tetragonal CaVNiAs2 [I-4m2] / N12 / average DOS within approximately ±0.2 eV of the Fermi level: 0.621 states/eV per atom / spin polarisation near the Fermi level: 36.02 % / maximum spin magnetic moment on a single atom: 0.698 Bohr magnetons
cubic Zr3GaC [Pm-3m] / r²SCAN+rVV10 / average DOS within approximately ±0.2 eV of the Fermi level: 0.427 states/eV per atom